r2SCAN meta-GGA predicts that Ni2NpGe2 (No. 139) has a density of 10.28 g/cm³, a cohesive energy of 4.86 eV/atom and a states at Fermi level of 0.73 per eV per atom.
r2SCAN meta-GGA gives LaMg4Cu (P-62m) a density of 3.56 g/cm³, an energy above competing phases of 11 meV/atom, a cohesive energy of 2.57 eV/atom and a states at Fermi level of 0.63 per eV per atom.
r2SCAN meta-GGA gives Cu4Co (No. 166) a density of 9.16 g/cm³, an energy above competing phases of 62 meV/atom, a cohesive energy of 4.00 eV/atom and a states at Fermi level of 0.43 per eV per atom.
r2SCAN+rVV10 predicts that GaOF (No. 59) has a density of 5.46 g/cm³, an energy above competing phases of 65 meV/atom and a cohesive energy of 4.69 eV/atom.
r2SCAN meta-GGA predicts that Bi3Rh4Sb (No. 6) has a density of 12.00 g/cm³, an energy above competing phases of 18 meV/atom, a cohesive energy of 4.16 eV/atom and a states at Fermi level of 0.44 per eV per atom.
r2SCAN+rVV10 predicts that spinel magnesium thiochromite has a density of 3.26 g/cm³, an energy above competing phases of -11 meV/atom and a cohesive energy of 4.34 eV/atom.
r2SCAN+U gives ReMn3O6 (No. 1) a density of 6.54 g/cm³.
r2SCAN+D4 predicts that AlScCO (No. 166) has a density of 3.60 g/cm³ and an energy above competing phases of 15 meV/atom.
r2SCAN+rVV10 gives BeNiV2C2 (No. 115) a density of 6.44 g/cm³, an energy above competing phases of 250 meV/atom, a cohesive energy of 6.00 eV/atom and a states at Fermi level of 0.24 per eV per atom.
r2SCAN meta-GGA predicts that FeZn3 (Pm-3m) has a density of 8.04 g/cm³, a cohesive energy of 2.29 eV/atom and a states at Fermi level of 0.347 per eV per atom.
r2SCAN meta-GGA predicts that PbHgNa2 (No. 194) has a density of 6.57 g/cm³, an energy above competing phases of 16 meV/atom, a cohesive energy of 1.61 eV/atom and a states at Fermi level of 0.10 per eV per atom.
Measurements on ScVO4 (I41/amd) find a density of 3600 kg/m³. r2SCAN meta-GGA gives ScVO4 (P2/c) a density of 4.34 g/cm³, an energy above competing phases of 57 meV/atom and a cohesive energy of 6.43 eV/atom.
r2SCAN meta-GGA gives Pt8In2As (P4/mmm) a density of 17.24 g/cm³, an energy above competing phases of -2 meV/atom, a cohesive energy of 5.24 eV/atom and a states at Fermi level of 0.49 per eV per atom.
GGA-PBE gives Lu4Ba3O9 (No. 146) a density of 7.89 g/cm³, an energy above competing phases of -13 meV/atom and a cohesive energy of 6.33 eV/atom.
r2SCAN meta-GGA gives CrBiBa3O3 (No. 176) a density of 6.05 g/cm³ and a cohesive energy of 4.86 eV/atom.
r2SCAN meta-GGA predicts that Ti3Ge (Cmcm) has a density of 5.60 g/cm³, an energy above competing phases of 47 meV/atom, a cohesive energy of 4.94 eV/atom and a states at Fermi level of 0.61 per eV per atom.